DFT results

- amorphous SiO2 with 4.1 OH/nm², band of the Si-O stretch of OH bonded to Si (mixed with the motion of the slab's own bonds; the lower in wavenumber of 2 such; one mode per cell) at the reacting site before the step O-H* + O-Hf(C5H5)(NMe2)2* → (O)2Hf(C5H5)(NMe2)* + HNMe2 (earlier: HfCp(NMe2)3 binds at O-H and loses NMe2 as HNMe2), 1.5 nm² cell: DFT (PBEsol) (remark: one small patch, and a learned potential made the glass) bond length averaged over the stretching bonds 1.646 Å
- Si(110) with adsorbed H covering the rest of the surface, band of the symmetric Si-H stretch of SiH3 bonded to Si (one mode per cell) at the reacting site before the step Si2H5* → SiH* + SiH4(g) (at two bonded surface atoms (Si-Si2H5 and Si-H)), 1.3 nm² cell: rev-vdW-DF2 bond length averaged over the stretching bonds 1.496 Å